shorted Hf0.5Zr0.5O2 FeCAP (Pca21 phase, (001) orientation) with NbN(110) on both sides, 8 cation planes thick, ordered alloy, rock-salt NbN strained to fit the film, abrupt single-domain model, polarization counted from cubic fluorite, at the interface that the polarization points toward / r²SCAN+rVV10 (remark: not checked against measurements; the film reconstructed here) / 2D density of Hf(film)···Nb(electrode) close contacts: 13.9 per nm² / shortest contact distance between film Hf and electrode Nb atoms: 2.88 angstrom / mean contact distance d(Hf_film–Nb_electrode): 3.49 angstrom